First-principles data

[r²SCAN+rVV10] bilayer YPS4 (remark: this method failed a lab check: work of separation): work of separation = 0.219 J/m²
[r²SCAN+rVV10] V3Ge(111) on top of Ba2NF(0001) (remark: this method failed a lab check: work of separation): work of separation = 1.32 J/m²
[r²SCAN+rVV10] Pm-3m PdCu3(110) on Ia-3 In2O3(110) (remark: this method failed a lab check: work of separation): work of separation = 2.01 J/m²
[r²SCAN+rVV10] Pm-3m TiIr3(110) on F-43m ThNiSn(110) (remark: this method failed a lab check: work of separation): work of separation = 4.01 J/m²